Simulation summary

compound; space group; system; method; remark; result
moly disilicide; I4/mmm; Ge dopant on a Mo site; PBEsol; "not checked against measurements; may not be converged with the cell's size"; "formation energy relative to the most stable Ge site in the extreme Mo-rich limit, where a native defect has zero formation energy 8.64 eV; formation energy relative to the most stable Ge site in the extreme Si-rich limit, where a native defect has zero formation energy 0.01 eV; defect formation energy relative to the lowest-energy Ge site, with chemical potentials halfway between their extremes 4.33 eV"
titanium disilicide; Cmcm; Ge dopant on a Ti site; r2SCAN; not checked against measurements; "formation energy relative to the most stable Ge site in the extreme Ti-rich limit, where a native defect has zero formation energy 5.08 eV; formation energy relative to the most stable Ge site in the extreme Si-rich limit, where a native defect has zero formation energy 1.43 eV; defect formation energy relative to the lowest-energy Ge site, with chemical potentials halfway between their extremes 3.26 eV"
nickel monosilicide; Pnma; Ge dopant on a Ni site; RPBE; not checked against measurements; "formation energy relative to the most stable Ge site in the extreme Ni-rich limit, where a native defect has zero formation energy 3.89 eV; formation energy relative to the most stable Ge site in the extreme Si-rich limit, where a native defect has zero formation energy 0.14 eV; defect formation energy relative to the lowest-energy Ge site, with chemical potentials halfway between their extremes 2.01 eV"
cobalt disilicide; Fm-3m; Ge at an interstitial site; RPBE; not checked against measurements; "formation energy relative to the most stable Ge site in the extreme Co-rich limit, where a native defect has zero formation energy 3.23 eV; formation energy relative to the most stable Ge site in the extreme Si-rich limit, where a native defect has zero formation energy 2.92 eV; defect formation energy relative to the lowest-energy Ge site, with chemical potentials halfway between their extremes 3.00 eV"
copper dialuminide; I4/mcm; Ge dopant on a Cu site; PBEsol; not checked against measurements; "formation energy relative to the most stable Ge site in the extreme Cu-rich limit, where a native defect has zero formation energy 1.26 eV; formation energy relative to the most stable Ge site in the extreme Al-rich limit, where a native defect has zero formation energy 0.00 eV; defect formation energy relative to the lowest-energy Ge site, with chemical potentials halfway between their extremes 0.59 eV"
vanadium disilicide; P6_222; Ge dopant on a Si site; r2SCAN; not checked against measurements; "formation energy relative to the most stable Ge site in the extreme V-rich limit, where a native defect has zero formation energy 0.00 eV; formation energy relative to the most stable Ge site in the extreme Si-rich limit, where a native defect has zero formation energy 0.00 eV; defect formation energy relative to the lowest-energy Ge site, with chemical potentials halfway between their extremes 0.00 eV"
CoSi; P213; Ge on Si's site; r2SCAN; not checked against measurements; "formation energy relative to the most stable Ge site in the extreme Co-rich limit, where a native defect has zero formation energy 0.00 eV; formation energy relative to the most stable Ge site in the extreme Si-rich limit, where a native defect has zero formation energy 0.00 eV; defect formation energy relative to the lowest-energy Ge site, with chemical potentials halfway between their extremes 0.00 eV"